First-principles data

According to GGA-PBE, cubic BaTiO3 has a calculated band gap E_g of 1.7 eV. When it is measured, the band gap is 3.41 eV (thermal gap from high-temperature equilibrium conductivity (above 600 C), conductivity minimum vs PO2). At the WC level, Al1 O3 Sc1 in #161 (at p = 4 GPa) shows a calculated band gap E_g of 4.7 eV. At the GGA-PBE level, C1 Hf1 N4 Zr4 in #166 (+4.5% uniaxial deformation along [0001]) shows a calculated band gap E_g of 0.0 eV. At the LDA level, Ca1 La2 O6 Ti1 in #148 shows a calculated band gap E_g of 3.1 eV.